DFT results

* CdI2-type tin diselenide, uniaxial [11-20] strain of +2.25%: revPBE+D3(BJ) (remark: without LO-TO splitting) top zone-centre optical mode 236 cm⁻¹